HSE06 predicts that a La$_{\mathrm{Ge}}$ center in argutite (GeO$_{2}$) (remark: this charge state isn't settled) has a nearest-neighbor La-O distance (charge state +1) of 2.20 Å and an off-center displacement of La (charge state +1) of 0.47 Å. r²SCAN gives a Re$_{\mathrm{W}}$ center in 2H-WSe$_{2}$ in P6$_{3}$/mmc (net spin 0 μB at charge +1 and 1 μB at charge 0) (remark: from an extrapolated curve; such barriers missed their lab check, and real ones can be far lower) a classical electron trapping barrier from configuration-coordinate potential energy curves, defect charge +1 before capture of 0.00 eV, a ΔE$_{b}$ for e⁻ capture (Marcus), initial charge state +1 of 0.00 eV, a classical hole trapping barrier from configuration-coordinate potential energy curves, defect charge 0 before capture of 0.57 eV and a Marcus barrier for hole capture in charge state 0 of 0.79 eV. rev-vdW-DF2 on r2SCAN+rVV10 geometries gives the reaction Si-N + HCl → Si-Cl + H-N of one molecule with one Si-N bond in Si-rich a-SiN:H with 13 at.% H (Si$_{52}$N$_{56}$H$_{16}$ model) (at one 1.76 Å bond picked for a low product, with the attacked Si bonded to 1 H, 2 N and 1 Si, and the leaving N to 3 Si at angles of 119° and 125° to the bond) (remark: not checked against measurements; the glass is a bond-switching model) an energy of the pre-reaction complex relative to the gas-phase molecule and the bare glass of -0.37 eV. transition-state theory on r2SCAN+rVV10 gives a defect-free freestanding 1H-WSe$_{2}$ monolayer with one Br atom on it (remark: not checked against measurements; bonds of the sheet break open; new bonds form within the sheet; the atom probably desorbs more easily than it passes; rough, by a factor of ten or more; no tunnelling) a base-10 logarithm of the through-sheet barrier-crossing rate in s⁻¹ (from the landing position, 25 °C) of -120.8, a log10 of the prefactor for crossing the barrier through the sheet in s⁻¹, from where it lands, 25 °C of 11.3, a base-10 logarithm of the through-sheet barrier-crossing rate in s⁻¹ (from the landing position, 400 °C) of -47.2 and a log10 of the prefactor for crossing the barrier through the sheet in s⁻¹, from where it lands, 400 °C of 11.4. DD-r2SCAN gives Ca on Ga's site next to a vacancy of O in β-Ga2O3 in C2/m (on the Ga site with 4 O neighbours at a mean 1.84 Å and the O site with 3 Ga neighbours at a mean 1.91 Å, net spin 2 μB at charge +3 and 1 μB at charge +2) (remark: from an extrapolated curve; such barriers missed their lab check, and real ones can be far lower) a classical electron trapping barrier from configuration-coordinate potential energy curves, defect charge +3 before capture of 1.34 eV. PBE0-D3(BJ)//ωB97X-D3(BJ) gives the gas-phase ligand-exchange reaction WHCl$_{5}$ + AlH$_{3}$ → WH$_{2}$Cl$_{4}$ + AlH$_{2}$Cl (remark: not checked against measurements) a ΔH$_{rxn}$ at 298 K of -126.8 kJ mol⁻¹. r²SCAN predicts that an In atom (bonded to 4 O; 3.47 Å from the defect) at interstitial H (charge +1; as a hydroxyl; nearest metals In at 2.4 Å, Zn at 2.5 Å, Zn at 2.6 Å, In at 2.6 Å and In at 2.6 Å) in a-InGaZnO (In:Ga:Zn = 3:1:1) (remark: not checked against measurements; a learned potential made the glass; without the cell's charged background, about 0.2 eV higher per unit of positive charge; with the core hole its sign may differ) has a ΔE$_{B}$(In 1s, initial state) with respect to the pristine-film In average of 0.15 eV and an initial-state chemical shift of the In 1s XPS binding energy from the same atom's defect-free value of 0.10 eV. HSE06 ΔSCF on r2SCAN+rVV10 geometries gives a surface O atom (bonded to Hf, and to Ti of the adsorbate; level with the adsorbate-free surface's top heavy atom) beside the adsorbed product of the step O-H* + O-Ti(OiPr)3* → (O)2Ti(OiPr)2* + iPrOH (earlier: Ti(OiPr)4 binds at O-H and loses OiPr as iPrOH) on hydroxylated (-111) surface of monoclinic HfO$_{2}$ with 2.3 terminal and 2.3 bridging OH groups per nm² (coverage 0.76 per nm²) (remark: its lab check passed, but had no case like this; the product may have lower forms) an O 1s BE (vs. E$_{vac}$ of the adsorbate-free surface, one-point calibration to experiment) of 534.75 eV and an O 1s CLS relative to the substrate component of -0.45 eV. GGA-PBEsol predicts that Sr$_{4}$Zr$_{3}$O$_{10}$ in the Ruddlesden-Popper structure ((001) film at 0% biaxial strain, space group P21/c, the ideal Ruddlesden-Popper cell's axes a ≤ b, single domain at 0 K and fixed strain) (remark: not checked against measurements; the Ruddlesden-Popper cell can't hold tilts that may lower it) has a Tr(ε$_{static}$)/3 of 30.3, a static out-of-plane permittivity of 22.3, a static k-value in the a direction of 34.3, a zero-frequency dielectric constant for E ∥ b of 34.3 and a static dielectric constant along c of 22.3. LAK on r2SCAN geometries gives an O atom (bonded to 3 In and 1 Zn; 3.45 Å from the defect) at an O vacancy (charge +2; the missing O was bonded to 4 In and 1 Zn; nearest metals Zn at 2.3 Å, In at 2.4 Å, In at 2.4 Å, In at 2.5 Å and In at 2.8 Å) in a-InZnO (In:Zn = 2:1) (remark: such values missed their lab check; a learned potential made the glass; includes a lasting rearrangement of the glass) a nuclear quadrupole coupling constant C_Q of ¹⁷O of 4.93 MHz. LAK on r2SCAN geometries gives an O atom (bonded to 3 Ga and 1 Zn; to 2 Ga and 1 Zn without the defect; 3.84 Å from the defect) at interstitial H (charge +1; as a hydroxyl; nearest metals Ga at 2.3 Å, Ga at 2.4 Å, Ga at 2.7 Å, Ga at 2.9 Å and Ga at 3.0 Å) in a-GaZnO (Ga:Zn = 5:1) (remark: such values missed their lab check; a learned potential made the glass) a nuclear quadrupole coupling constant C_Q of ¹⁷O of 3.62 MHz. r²SCAN gives a Ga atom (bonded to 4 O; 1.73 Å from the defect) at an O vacancy (charge +2; the missing O was bonded to 1 In and 2 Ga; nearest metals Ga at 1.7 Å, Ga at 2.0 Å, In at 2.5 Å, Ga at 3.0 Å and Ga at 3.0 Å) in a-InGaO (In:Ga = 1:2) (remark: such values missed their lab check; a learned potential made the glass) a gallium-71 quadrupolar coupling C_Q of 12.7 MHz and a quadrupolar asymmetry of 0.76. r²SCAN predicts that a B$_{\mathrm{Ga}}$-Li$_{\mathrm{Ga}}$ pair in hexagonal GaN (charge -1, C1 symmetry, local vibrational mode: the 6th highest of 9, in a phonon gap) has a fractional contribution to the kinetic energy of the mode from one nitrogen atom located 1.60 Å from the defect boron of 0.24, a mode kinetic energy fraction on the defect B of 0.23, a fractional contribution to the kinetic energy of the mode from one nitrogen atom located 1.67 Å from the defect boron of 0.12, a fractional contribution to the kinetic energy of the mode from one nitrogen atom located 1.65 Å from the defect boron of 0.12, a fractional contribution to the kinetic energy of the mode from one nitrogen atom located 1.66 Å from the defect boron of 0.09 and an angle of the mode eigenvector to the crystallographic c axis at the defect's boron atom of 50 degrees. r²SCAN predicts that Ca on Zr's site next to a vacancy of O in monoclinic ZrO2 in P21/c (charge 0, on the O site with 3 Zr at 2.05 to 2.16 Å) has a 3-atom average of the O net atomic charge (Bader) at 3.2 Å from the defect center of -1.36 e, a QTAIM charge of a single Zr atom 3.2 Å away from the defect centre of 2.62 e, a QTAIM charge of a single O atom 3.3 Å away from the defect centre of -1.37 e, a QTAIM charge of a single Zr atom 3.8 Å away from the defect centre of 2.66 e, a QTAIM charge of a single O atom 4.1 Å away from the defect centre of -1.36 e and a QTAIM charge of a single O atom 5.1 Å away from the defect centre of -1.34 e. r2SCAN molecular dynamics predicts that the recoil ejection of SiBr from the surface of bare p(2×2) buckled-dimer (100) surface of silicon modified by adding 1.7 bromine atoms per square nanometer (kick along the outward normal to the group SiBr as a whole, which has 3 Si-Si bonds to the surface and whose Si lies 2.08 Å below the highest atom, 1.18 nm² cell at 0 K, one trajectory after a recoil of 16.93 eV) has a largest displacement of any substrate atom when the SiBr fragment breaks free of the surface of 0.52 Å. G0W0@ωB97X-D3(BJ)//ωB97X-D3(BJ) predicts that gaseous InMe(NH2) (name: amido(methyl)indium) (remark: not checked against measurements) has a binding energy of occupied level 13 counted down from the HOMO, degenerate levels counted once of 25.6 eV.